Simulation summary

Crystal; Space group; System; Theory; Remark; Result
gas-phase dissociative electron attachment e⁻ + tBu-amd → (CH3)3CNCNC(CH3)3 + CH3⁻; -; parent molecule: the neutral radical of the N,N'-di-tert-butylacetamidinato ligand; PBE0-D3(BJ)//ωB97X-D3(BJ); not checked against measurements; thermochemical threshold energy at 0 K 0.75 eV
zinc-blende SiGe; F-43m; Y on Si's site, an ordered alloy, net spin 1 μB at charge 0 and 0 μB at charge -1; HSE06 + one-dimensional multiphonon theory; "from an extrapolated curve; near or past the s-wave limit, so it only shows fast capture; such values missed their lab check badly, and real capture can be far faster"; "direct multiphonon capture cross-section at 300 K (hole capture at charge -1) 3.1e-14 cm²; direct multiphonon capture cross-section at 150 K (hole capture at charge -1) 2.5e-14 cm²; direct multiphonon capture cross-section at 450 K (hole capture at charge -1) 2.8e-14 cm²; direct multiphonon capture coefficient at 300 K (hole capture at charge -1) 5.4e-07 cm³/s; activation energy of the capture cross-section near 300 K (hole capture at charge -1) 0.00 eV"
electron-attachment-induced fragmentation of vapor-phase GeFCl3 into GeFCl2⁻ and neutral Cl; -; -; CCSD(T)//ωB97X-D3(BJ); not checked against measurements; thermochemical threshold energy at 0 K 0.09 eV
native copper oxide modeled as Cu2O(100) with 5.6 bridging OH nm⁻²; -; "reaction O-H* + Hf(NMe2)4 → O-Hf(NMe2)3* + HNMe2 (Hf(NMe2)4 = tetrakis(dimethylamido)hafnium) at a full inhibitor layer of aniline (bound by aniline + OH* → C6H6N* + H2O; 4.2 per nm²), less one molecule per cell,, 1.43 nm² cell"; r2SCAN+rVV10; not checked against measurements; "transition-state energy (relative to the separated reactants) 0.48 eV; activation barrier (from the adsorbed state) 1.41 eV; reaction energy (from the separated reactants to the adsorbed products) 0.01 eV; reaction energy (from the separated reactants to the separated products) -0.38 eV"
Si3Ge (P-4m2) with Ga on 3.12% of the Ge sites (3.8×10²⁰ cm⁻³); -; ordered alloy, periodic array of neutral dopants, at the undoped r2SCAN lattice, no spin-orbit coupling; TASK on r2SCAN geometries; not checked against measurements; "band velocity relative to the undoped band's (corrected for the array's band folding, at the Fermi surface) 0.98; spectral weight kept by the unfolded band (at the Fermi surface) 93 %; share of the band on Ga (at the Fermi surface) 3.5 %; share of the band on the replaced atom before doping (at the Fermi surface) 1.1 %"
gaseous ZrCl3(OiPr); -; name: trichloro(isopropoxo)zirconium; ωB97X-D3(BJ); -; zero-point energy 2.792 eV
the gas-phase dissociation ZrF4(PMe3) → ZrF4 + PMe3; -; -; PBE0-D3(BJ)//ωB97X-D3(BJ); not checked against measurements; bond dissociation energy at 0 K 0.88 eV
one Re atom on free-standing pristine monolayer 1T-PtSe2; -; -; r2SCAN+rVV10; "not checked against measurements; may not be converged"; barrier to pass through the sheet from its deepest site 1.25 eV
(01-12) face of α-AlF3 after addition of one AlF3 formula unit; -; reaction Al* + 3 F* + NMe3(g) → AlF3(NMe3)(g) at the added Al atom (originally bonded to 5 F), 1.92 nm² cell; rev-vdW-DF2//r2SCAN+rVV10; not checked against measurements; overall reaction energy per atom removed 0.95 eV
gaseous La(SH)2; -; name: bis(sulfanyl)lanthanum; r2SCAN-D4//ωB97X-D3(BJ); not checked against measurements; "vertical ionization energy 5.79 eV; adiabatic ionization energy 5.62 eV; vertical electron affinity 1.03 eV"
wurtzite ZnO; P63mc; Cu on Zn's site next to a vacancy of Zn, charge -1, spin 1, about Cs symmetry, nucleus: O with 1 Cu at 1.93 Å and 3 Zn at 1.96 to 2.00 Å, 1.93 Å from the atom with the most spin; r2SCAN on HSE06 geometries; in a test radical the isotropic part was over 25% off the all-electron value; "isotropic ¹⁷O hyperfine coupling a -10.4 MHz; axial ¹⁷O hyperfine coupling b (A∥ = a + 2b) 4.49 MHz"
3-monolayer WSe2 film with AbA–BcB–CaC stacking order; -; sites lettered from the bottom, anions in capitals; r2SCAN+rVV10; not checked against measurements; "mean electrostatic potential at layer 2's atoms minus layer 1's (from the bottom) -39.9 mV; electron transfer upward from layer 1 to layer 2 1.33 ×10¹² cm⁻²; mean electrostatic potential at layer 3's atoms minus layer 2's (from the bottom) -53.7 mV; electron transfer upward from layer 2 to layer 3 1.47 ×10¹² cm⁻²"
a-InGaZnO4 at a low density of 5.53 g/cm³; -; "O atom (bonded to 1 Ga and 2 Zn; 2.79 Å from the defect) at an O vacancy holding one H (charge +1; as H on metal; the missing O was bonded to 1 In and 2 Ga; nearest metals Ga at 1.8 Å, Ga at 1.8 Å, In at 2.2 Å, Zn at 3.4 Å and In at 3.4 Å)"; HSE06 on r2SCAN geometries; "such values missed their lab check; a learned potential made the glass"; quadrupole coupling C_Q of ¹⁷O 5.56 MHz
ferroelectric LiNbO3; R3c; Mg at an interstitial site (Mg_{i}), with the pure elements as reservoirs; DFT-HSE06; "a lower state may be missing; the guest may have taken a host atom's site; not checked against measurements"; "formation energy with Fermi level in mid gap -4.13 eV; most stable charge with Fermi level in mid gap 2 e; formation energy with Fermi level at valence band top (charge +2) -9.36 eV; formation energy with Fermi level at valence band top (charge +1) -4.75 eV"
gas-phase dissociative ionization e⁻ + ZnEt(OtBu) → ZnEt + OtBu⁺ (rearranged) + 2 e⁻; -; -; r2SCAN-D4//ωB97X-D3(BJ); not checked against measurements; thermochemical threshold energy at 0 K 9.55 eV
amorphous SiO2 with 4.1 OH per nm²; -; "(cyclopentadienyl)tris(dimethylamido)hafnium adsorbed on a full inhibitor layer of acetic acid (bound by AcOH + OH* → C2H3O2* + H2O; 3.4 per nm²), 1.45 nm² cell, gas at 10 Pa"; transition-state theory on r2SCAN+rVV10; "not checked against measurements; one patch of a glass that a learned potential made; the slab has a lower form; with estimated vibrations"; log10 of the equilibrium fractional coverage by the intact molecule, ignoring reactions (250 °C) -8.5
gaseous Re(OH); -; name: hydroxorhenium; ωB97M-V//ωB97X-D3(BJ); -; ground-state spin multiplicity 5
surface dissociation step CH3N(CH3)CH2CH2NCH3* + * → CH3NCH2CHN(CH3)CH3* + H* on Ni/Si-terminated NiSi(111); -; -; r2SCAN+rVV10//rev-vdW-DF2; not checked against measurements; reaction energy (each species adsorbed separately) -0.65 eV
the reaction Ru(Me-amd)2(CO)2* → Ru(CH3NC(CH3)NCH2)(Me-amd)(CO)2* + H* on Ru(0001); -; Me-amd: N,N'-dimethylacetamidinate; RPBE//rev-vdW-DF2; -; "activation barrier from the adsorbed reactant 0.65 eV; energy of the transition state relative to the gas-phase reactant 0.48 eV"
β-Si3N4; P63/m; Mn replacing Si (MnSi), net spin 2 μB at charge +1 and 3 μB at charge 0; HISS; such values missed their lab check; "vertical emission energy if radiative (electron capture at charge +1) 5.02 eV; vertical photoionization energy (hole release from charge +1) 1.60 eV"
free pair of neutral potassium and manganese atoms; -; lowest electronic state found, relative to the separate atoms; scalar-relativistic Hartree-Fock; not checked against measurements; "interaction energy (0.2 Å apart) 9073.4 eV; interaction energy (0.25 Å apart) 5678.7 eV; interaction energy (0.3 Å apart) 3715.6 eV; interaction energy (0.35 Å apart) 2500.6 eV; interaction energy (0.4 Å apart) 1738.7 eV; interaction energy (0.45 Å apart) 1253.6 eV"
gas-phase ion-pair formation e⁻ + Nb(vinyl)Cl4 → NbCl4⁻ + C2H3⁺ + e⁻; -; -; PBE0-D3(BJ)//ωB97X-D3(BJ); not checked against measurements; thermochemical threshold energy at 0 K 8.12 eV
gaseous W(CO)4(PF3); -; name: tetracarbonyl(trifluorophosphine)tungsten; binary-encounter-Bethe (BEB) theory on Hartree-Fock orbitals with an ωB97M-V threshold; "not checked against measurements; its ionization threshold is unsure; Hartree-Fock's electronic state may differ from DFT's"; "total electron-impact ionization cross section at 70 eV 19.5 Å²; total electron-impact ionization cross section at 100 eV 20.1 Å²; total electron-impact ionization cross section at 200 eV 17.3 Å²; total electron-impact ionization cross section at 500 eV 10.9 Å²; total electron-impact ionization cross section at 1000 eV 6.84 Å²"
Pca2₁ Hf0.5Zr0.5O2 with Lu on 6.25% and Ta on 6.25% of the cation sites; -; stress-free, one quasi-random Hf14Zr14Lu2Ta2O64 cell; HSE06 on r2SCAN+rVV10 geometries; not checked against measurements; calculated band gap (counting any defect levels) 5.33 eV
ScCo2Si2; I4/mmm; (101) top surface, current in that plane and perpendicular to [010], single crystal with fully diffuse surfaces; r2SCAN + a Boltzmann size-effect model; "not checked against measurements; its bulk resistivity comes from a calculation that missed its lab check"; "thin-film resistivity at 295 K (5 nm thick) 19.5 μΩ cm; thin-film resistivity at 295 K (10 nm thick) 15.0 μΩ cm; thin-film resistivity at 295 K (20 nm thick) 12.6 μΩ cm"
loss of one H atom from adsorbed CH3C(O)CHC(CH)O to the surface, forming CH3C(O)CHC(C)O* and H*, on Si-terminated CoSi2(111); -; -; rev-vdW-DF2; "this method missed its lab check; the surface itself rearranges"; activation barrier from the adsorbed reactant 0.94 eV
amorphous Ga-Zn-O with Ga:Zn = 1:5; -; "O vacancy (charge +1; the missing O was bonded to 1 Ga and 3 Zn; nearest metals Ga at 1.8 Å, Zn at 2.3 Å, Zn at 2.3 Å, Zn at 2.4 Å and Zn at 3.5 Å)"; LAK on r2SCAN geometries; "not checked against measurements; a learned potential made the glass; this form is never the stable one in HSE06"; "standard deviation of the whole ESR pattern from In, Ga and H hyperfine splittings 70.3 mT; standard deviation of the whole ESR pattern from In, Ga and H hyperfine splittings (without the nucleus that adds most) 0.8 mT; participation ratio of the spin (as a share of a cell of about 150 atoms) 0.045"
La-substituted wurtzite Al0.67Sc0.33N (16.7% cation-site substitution); -; stress-free, one quasi-random Al24Sc16La8N48 cell, single domain; r2SCAN+rVV10; not checked against measurements; "piezoelectric constant e33 2.10 C/m²; piezoelectric constant e31 -0.72 C/m²; piezoelectric constant e15 -0.51 C/m²; piezoelectric constant e31,f of a clamped film -1.94 C/m²"
in-plane N_S + V_S pair in a suspended 2H-WS2 monolayer; -; -; r2SCAN+rVV10; "a lower bound, as the guest's own compounds aren't counted; not checked against measurements"; "formation energy when neutral (W-rich, with N from N2 gas) 2.17 eV; formation energy when neutral (S-rich, with N from N2 gas) 4.72 eV"
a 5-atom Cu cluster on monolayer MoSe2; -; lowest heaped or upright form; r2SCAN+rVV10; -; "shortest Cu-Cu distance within the cluster 2.25 Å; shortest distance to a surface Se atom 2.25 Å; net Bader charge on the cluster 0.38 e; net Hirshfeld spin moment on the cluster 0.6 μB; adhesion energy against the free cluster frozen in this shape (positive if bound) 3.13 eV"
gaseous BMe(OH)2; -; name: dihydroxy(methyl)borane; ωB97X-D3(BJ); -; "Hirshfeld charge on the B atom 0.26 e; Hirshfeld charge on the methyl ligand -0.07 e; least positive Hirshfeld charge on one hydroxo ligand -0.10 e; most positive Hirshfeld charge on one hydroxo ligand -0.09 e"
clean molybdenum (110) surface; -; "bis(ethylcyclopentadienyl)ruthenium adsorbed on a full inhibitor layer of (dimethylamino)trimethylsilane (bound by SiMe3(NMe2) → SiC5H14N* + ½ H2; 2.0 per nm²), 1.54 nm² cell"; transition-state theory on rev-vdW-DF2//r2SCAN+rVV10; "not checked against measurements; the adsorbed precursor has a lower state, perhaps behind a barrier; with estimated vibrations"; "Arrhenius activation energy of molecular desorption (250 °C) 0.55 eV; log10 of the rate constant of molecular desorption in s⁻¹ (150 °C) 11.6; log10 of the rate constant of molecular desorption in s⁻¹ (250 °C) 12.9"